Within r2SCAN+rVV10//rev-vdW-DF2, the reaction SiH2F2* → SiH2F* + F* on Si-terminated NbSi2(10-12) (remark: not checked against measurements) is found to have a ΔE of reaction with adsorbates at infinite separation of 0.04 eV.
Within PBEsol ΔSCF on r2SCAN+rVV10 geometries, a surface Ti atom (bonded to 8 Si, and to O of the adsorbate; level with the adsorbate-free surface's top heavy atom) beside intact adsorbed H2O2 on pristine C54 TiSi2(001) (adsorbed at an areal density of 0.64/nm²) (remark: its lab check passed, but had no case like this; the thin slab distorts; the surface is metastable, as it has a lower form; at best metastable, as a reacted form is lower) is found to have a Ti 2p3/2 chemical shift referenced to the substrate's own Ti 2p3/2 line of 0.57 eV.
Within LC-ωPBE-D3(BJ)/SMD//B3LYP-D4, Y-O bond breaking by aqueous HF/H3O⁺ etchant in the Y(OH)2(H2O)-OSi(OH)3 cluster model of Y silicate (pathway with the new ligand coordinating to the metal first, 3 additional explicit waters, preformed etchant complex at 1 mol/L) (remark: this method missed its lab check; includes the metal's uptake of water; the metal may hold too few waters; forms with a further bridge, which can be much lower, were left out) is found to have a free energy of the pre-reaction complex with respect to the isolated reactants at 25 °C of -136.7 kJ/mol, a Gibbs energy of activation Δ‡G for TS1 measured from the isolated reactants (formation of the Y-F bond, 25 °C) of -123.6 kJ/mol, a relative free energy ΔG of IM1 at 25 °C (bond still intact, new ligand other than water at the metal centre, separated reactants taken as zero) of -169.7 kJ/mol, a Gibbs free energy change at 25 °C from the separated reactants to the second intermediate, with the bond intact and a new non-water ligand on the metal center of -127.6 kJ/mol and a ΔG of the product complex vs. separated reactants (25 °C) of -131.7 kJ/mol.
Within ωB97X-D3(BJ), gaseous GaH2(SMe)⁻ (doublet, anion of: dihydrido(methanethiolato)gallium) is found to have a ZPE of 1.380 eV, an ω_min (harmonic) of 103 cm⁻¹ and a largest harmonic wavenumber of 3122 cm⁻¹.
Within r2SCAN, B on Si's site next to F on O's site in α-quartz SiO2 (P3221) (in its lowest form at each charge) (remark: not checked against measurements) is found to have a P_min (q = 0), lowest principal value of the elastic dipole tensor P_ij (P > 0 for expansion) of -4.0 eV, a middle principal value of the elastic dipole tensor P_ij at q = 0 (positive = expands the crystal) of -2.7 eV and a largest eigenvalue of the defect force-dipole tensor at charge 0 (positive when the defect expands the lattice) of 2.4 eV.
An O atom (neighbours Ga at 1.79 Å (which has 4 O), In at 2.09 Å (6 O); 3.47 Å from the defect) at an O vacancy (charge +2; the missing O was bonded to 1 In, 1 Ga and 1 Zn; nearest metals In at 2.8 Å, Zn at 2.9 Å, Ga at 3.1 Å, In at 3.3 Å and Ga at 3.5 Å) in a-In–Ga–Zn–O with cation ratio In:Ga:Zn = 2:3:1 was studied in LAK ΔSCF on r2SCAN geometries (remark: not checked against measurements; a learned potential made the glass; includes a lasting rearrangement of the glass; without the cell's charged background, about 0.2 eV higher per unit of positive charge), where its O 1s core-level binding energy shift relative to the O average in the defect-free film equals -0.39 eV.
Within CCSD(T)//ωB97X-D3(BJ), gaseous CoCl2(OH) (name: dichloro(hydroxo)cobalt) (remark: not checked against measurements) is found to have an ionisation energy (vertical) of 11.07 eV, an adiabatic ionization energy (AIE) including structural rearrangement of the cation of 10.70 eV, an electron affinity (vertical) of 3.51 eV and an AEA of 3.79 eV.
Within HSE06 on r2SCAN geometries, an O atom (bonded to 1 Ga and 2 Zn; 3.97 Å from the defect) at interstitial H (charge +1; as a hydroxyl; nearest metals Ga at 2.4 Å, Zn at 2.6 Å, Zn at 2.8 Å, Ga at 2.8 Å and In at 3.0 Å) in a-In–Ga–Zn–O with cation ratio In:Ga:Zn = 1:1:2 (remark: such values missed their lab check; a learned potential made the glass) is found to have an electric quadrupole coupling constant C_Q of the O-17 nucleus of 4.25 MHz.
Within transition-state theory on HSE06-D3(BJ)//r2SCAN+rVV10, the reaction [C4H12NSi]* + Mo(cht)(CO)3 → [C4H12NSi]Mo(cht)(CO)2* + CO (Mo(cht)(CO)3 = tricarbonyl(cycloheptatriene)molybdenum) at a full inhibitor layer of bis(dimethylamino)dimethylsilane (bound by SiMe2(NMe2)2 + H* → SiC4H12N* + C2H7N; 1.8 per nm²), less one molecule per cell, on amorphous Al2O3 with 7.2 OH/nm² (1.11 nm² slab cell, gas phase at 10 Pa) (remark: not checked against measurements; from a constrained structure, not a true saddle; one patch of a glass that a learned potential made; the constraint may raise the top; the slab has a lower form; with estimated vibrations) is found to have a log10 of the net turnover frequency in s⁻¹ at 150 °C, neglecting competing reactions of -11.9, a log10 of the net turnover frequency in s⁻¹ at 250 °C, neglecting competing reactions of -10.0 and a log10 of the net turnover frequency in s⁻¹ at 350 °C, neglecting competing reactions of -8.8.
The band of the C-C stretch of CH3 bonded to C (mixed with the rock of CH3 bonded to C; skeletal bend at S bonded to C and three Co; one mode per cell) at the reacting site after the step EtSH → SEt* + H* (EtSH dissociates at a bond to H) on clean Co(0001) (lateral cell size 0.8 nm²) was studied in r2SCAN+rVV10 (remark: the product may have lower forms), where its average length of the stretching bonds equals 1.511 Å, its Cartesian spring constant between the bonded atoms along the internuclear axis equals 19.2 eV/Å² and its weight of the assigned motion in the band equals 43 %.
MoF6* → MoF5* + F* on the Si-terminated tetragonal MoSi2(112) surface was studied in rev-vdW-DF2 (remark: this method missed its lab check; the saddle is mainly another motion than the bond's breaking), where its activation energy (E_a) relative to the adsorbed reactant state equals 0.33 eV and its saddle-point energy with respect to the gaseous reactant equals -2.13 eV.
a Si dangling bond (backed by three O) near the interface of SiO2 on Si(001) (model 4) (3.3 Å into the amorphous SiO2 from interface 1, total charge 0, reaction: Si• + H2 → Si-H + H) was studied in HSE06 + transition-state theory with a kT/h prefactor (remark: one path at one site in one model; this method missed its lab check), where its base-10 logarithm of the zero-point-corrected forward rate in s⁻¹ at 125 °C equals 7.8 and its base-10 logarithm of the zero-point-corrected forward rate in s⁻¹ at 400 °C equals 10.1.
Within optB86b-vdW on r2SCAN geometries, Mg on Si's site in CoSi2 (Fm-3m) (rich limits set by the pure elements or spontaneous vacancies, ignoring other compounds) (remark: not checked against measurements) is found to have a solution energy of Mg under Co-rich conditions, relative to bulk Mg of 0.63 eV and a solution energy of Mg under Si-rich conditions, relative to bulk Mg of 1.30 eV.
Within r2SCAN ΔSCF, a hydrogen–gold defect pair (H_i–Au_Si) in silicon (Si) (charge -2, atom: Si with 3 Si at 2.32 to 2.34 Å and 1 Au at 2.40 Å, 2.4 Å from the defect) (remark: such values missed their lab check; one k-point can split like atoms by about 0.3 eV; the frozen core may make Si's shifts 10 to 20% too large) is found to have a ΔBE(Si 2p) vs. defect-free bulk of -1.12 eV, an initial-state Si 2p binding-energy shift with respect to the pristine crystal of -1.01 eV and a core-hole screening component of the silicon 2p XPS chemical shift vs. the defect-free crystal of -0.11 eV.
Within rev-vdW-DF2 on r2SCAN+rVV10 geometries, the reaction Ge-O + HF → Ge-F + H-O of one molecule with one Ge-O bond in amorphous GeO2 (at one 1.76 Å bond picked as typical, with the attacked Ge bonded to O at 1.74, O at 1.76, O at 1.76 and O at 1.77 Å, and the leaving O to 2 Ge at an angle of 126° to the bond) (remark: not checked against measurements; a learned potential made the glass) is found to have an energy of the pre-reaction complex relative to the gas-phase molecule and the bare glass of -0.35 eV.
An H atom (no metal; nearest O at 2.42 and 2.93 Å; H at 0.748 Å) at an O vacancy holding two H (charge +1; as H2; the missing O was bonded to 1 In, 1 Ga and 1 Zn; nearest metals Ga at 2.0 Å, Zn at 2.0 Å, In at 2.9 Å, Ga at 3.1 Å and Ga at 3.2 Å) in amorphous In-Ga-Zn oxide (In:Ga:Zn = 1:2:1) was studied in r2SCAN (remark: a learned potential made the glass; this form is never the stable one in HSE06), where its site-projected s spin magnetisation (PAW sphere) equals 0.001 electrons.
Within r2SCAN+rVV10, polar orthorhombic (space group No. 29) ZrO2 co-substituted with Gd (3.12% of cation sites) and Sc (3.12% of cation sites) plus compensating O-site vacancies (1.56% of O sites) (at zero stress, one Zr30GdScO63 SQS realization, spatially uniform switching, roles of polar and spacer layers exchanged) is found to have a mean anion displacement relative to the cations of 0.536 Å and an average effective charge carried by an anion during switching of -1.97 e.
Magnesium-site hafnium (Hf_Mg) in magnesium oxide (MgO) (most stable geometry for each charge state) was studied in DD-r2SCAN (remark: not checked against measurements), where its charge-state transition level (2+/1+) referenced to the VBM equals 6.64 eV, its pressure coefficient of the (+2/+1) charge transition level with respect to the valence band edge equals -6 meV/GPa and its linear pressure coefficient of E_CBM − ε(+2/+1) equals 71 meV/GPa.
perovskite-type CaTiO3 in which tin replaces 1 of the titanium atoms in 8 formula units (stress-free, space group P1, pseudocubic axes a ≤ b ≤ c, single domain at 0 K and fixed strain) was studied in r2SCAN+rVV10 with PBEsol's Born charges and ε∞ (remark: this method missed its lab check; functionals disagree on how polar it is; the cell is polar, so this may be a frozen ferroelectric's response; r2SCAN+rVV10 overestimates undoped CaTiO3's permittivity), where its effective dielectric constant along the a axis over a ±1 MV/cm field range equals 152, its ΔP_a at E = 1 MV/cm (stiffer polarity) equals 13.30 μC/cm², its energy storage density at 1 MV/cm along the a axis, in the stiffer sense equals 5.20 J/cm³, its field-induced polarization along a at 1 MV/cm (softer sense) equals 13.51 μC/cm² and its stored energy density ∫E dP from 0 to 1 MV/cm along a, in the softer sense equals 4.89 J/cm³.
Within harmonic transition-state theory on optB88-vdW//rev-vdW-DF2, the elementary step CCCC* → 2C2* on the Ir(111) surface (remark: the same calculation in rev-vdW-DF2 missed its lab check on barriers) is found to have a log10(k_f/s⁻¹) at 200 °C of -1.3, a log10(k_f/s⁻¹) at 300 °C of 1.3, a log10(k_f/s⁻¹) at 400 °C of 3.1 and a log10 of the reverse rate constant in s⁻¹ at 300 °C, per site at unit coverages of 2.5.
the gas-phase dissociative electron attachment e⁻ + SnMe2I → SnMeI + CH3⁻ was studied in PBE0-D3(BJ)//ωB97X-D3(BJ) (remark: not checked against measurements), where its thermochemical threshold E_th(0 K) equals 1.49 eV.
Within harmonic transition-state theory on optB88-vdW//rev-vdW-DF2, the ligand-elimination step MoI* + H* → Mo* + HI* on Mo(111) (remark: the same calculation in rev-vdW-DF2 missed its lab check on barriers) is found to have a log10 of the site-normalized forward rate constant in s⁻¹ at unit coverages, 200 °C of -12.9, a log10 of the site-normalized forward rate constant in s⁻¹ at unit coverages, 300 °C of -8.3, a log10 of the site-normalized forward rate constant in s⁻¹ at unit coverages, 400 °C of -5.1 and a log10 of the reverse rate constant in s⁻¹ at 300 °C, per site at unit coverages of 11.9.
A neutral C atom on P's site in H-covered InP(001), 2×2 reconstructed (1 H atom per dimer, A_cell = 1.39 nm²) was studied in HSE06-D3(BJ)//r2SCAN+rVV10 (remark: r2SCAN+rVV10 missed its lab check; a carrier lies partly on the slab's underside; its electronic state is in doubt), where its segregation energy from the ninth atomic layer to the fifth atomic layer (negative if favourable) equals -0.10 eV.
C2H2* → CHC* + H* on Rh(211) was studied in harmonic transition-state theory on r2SCAN+rVV10//rev-vdW-DF2 (remark: the same calculation in rev-vdW-DF2 missed its lab check on barriers; the slab's lower magnetic state isn't used), where its log10(k_f/s⁻¹) at 200 °C equals 12.7, its log10(k_f/s⁻¹) at 300 °C equals 12.8, its log10(k_f/s⁻¹) at 400 °C equals 12.9, its log10 of the reverse rate constant in s⁻¹ at 300 °C, per site at unit coverages equals 7.1 and its common logarithm of the reaction probability per molecule striking the surface from the gas at 300 °C equals 0.0.
An In atom (neighbours O at 2.05, 2.09, 2.12, 2.18 and 2.19 Å; nearest metal In at 3.08 Å; 2.38 Å from the defect) at an O vacancy (charge +2; the missing O was bonded to 2 In, 1 Ga and 1 Zn; nearest metals In at 2.4 Å, In at 2.5 Å, Zn at 2.5 Å, Ga at 2.9 Å and Ga at 3.4 Å) in a-InGaZnO4 (cooling rate 3 K/ps) was studied in r2SCAN (remark: not checked against measurements; a learned potential made the glass; without the cell's charged background, about 0.2 eV higher per unit of positive charge; with the core hole its sign may differ), where its In 1s BE shift (initial state only) vs. mean In BE of the defect-free film equals 0.44 eV and its In 1s binding energy shift without final-state effects, relative to the same atom in the absence of the defect equals 0.71 eV.
Within r2SCAN+rVV10//rev-vdW-DF2, the reaction Ni(iPr-amd)2* → Ni(CH3CH(CH3)NC(CH3)NC(CH3)CH3)(iPr-amd)* + H* on Al/Ni-terminated NiAl(110) precovered with 2.4 CH3 per nm² (1.64 nm² cell, iPr-amd: N,N'-diisopropylacetamidinate) (remark: the same calculation in rev-vdW-DF2 missed its lab check on clean surfaces' barriers; the surface itself rearranges; the clean surface was searched harder than the layer) is found to have a change in transition-state energy from the clean surface, with both energies relative to the gas of 0.04 eV.
The etch step *ZrF5 + HF(g) → *ZrF5-F + H (on 1 O) (HF splitting its H-F bond) on fluorinated monoclinic ZrO2(-111), with 18.0 F per nm² (periodic slab with a lateral area of 1.33 nm²) was studied in r2SCAN+rVV10 (remark: a surface atom is also pulled from its site; the surface is metastable, as it has a lower form), where its zero-point term in the energy of reaction, referenced to the separated reactants equals 0.13 eV.
the aqueous half-reaction [VF4(H2O)2]⁻ + e⁻ ⇌ [VF4(H2O)2]²⁻ was studied in ωB97M-V/SMD//B3LYP-D4 with no outer waters and a literature proton hydration energy (remark: this method missed its lab check; the method's mean absolute error on like measurements is 0.49 V), where its standard reduction potential vs. SHE equals -1.80 V.
Within LAK on r2SCAN geometries, an O atom (bonded to 2 In and 2 Zn; 3.73 Å from the defect) at interstitial H (charge -1; as a hydroxyl; nearest metals Zn at 2.3 Å, Zn at 2.5 Å, In at 2.8 Å, In at 2.8 Å and Zn at 2.9 Å) in amorphous In-Ga-Zn oxide (In:Ga:Zn = 3:1:2) (remark: such values missed their lab check; a learned potential made the glass; it may ionize in a larger cell; metals trap two of the electrons, and in HSE06 such forms are almost never as stable as charge +1) is found to have an electric quadrupole coupling constant C_Q of the O-17 nucleus of 1.72 MHz.
Within optB88-vdW//r2SCAN+rVV10, the reaction MoOCl4 → MoOCl3* + Cl* at a full inhibitor layer of bis(dimethylamino)dimethylsilane (bound by SiMe2(NMe2)2 → SiC4H12N* + C2H6N*; 1.1 per nm²) on clean (100)-oriented TiN surface (lateral cell area: 1.78 nm²) (remark: not checked against measurements) is found to have a saddle-point energy relative to the isolated reactants of -4.19 eV, an activation energy E_a referenced to the adsorbed state of 0.81 eV, an inhibitor-induced shift in transition-state energy (inhibited minus uninhibited surface, each at its best site) of 0.57 eV and a ΔE_rxn (separated reactants → adsorbed products) of -4.20 eV.
Within r2SCAN, the Σ25 (710)[001] symmetric tilt grain boundary in bcc W (remark: this method missed its lab check) is found to have a GB energy of 2.242 J/m² and an area-normalized excess volume of 0.21 Å.
Within LAK on r2SCAN geometries, cubic SiC (3C, F-43m) with 3.7% of the silicon atoms replaced by indium (1.8×10²¹ cm⁻³) (periodic neutral impurities, r2SCAN lattice of the undoped host, spin-orbit coupling neglected) (remark: not checked against measurements; its carriers are neither clearly free nor bound) is found to have a net magnetisation per impurity atom of 0.94 Bohr magnetons, a site-projected magnetic moment of In of 0.10 Bohr magnetons and a magnetic moment on the atoms neighboring In of 0.32 Bohr magnetons.